Computed values

compound, symmetry, case, method, surface energy per unit area [J m-2]
Pd6SnTe2(100) slab, I4mm, 6.0 Å film, MACE-MPA-0 (machine-learned potential), 0.87
TaSi2C3(010) slab, Cmc21, 8.5 Å film, r2SCAN+rVV10, 2.52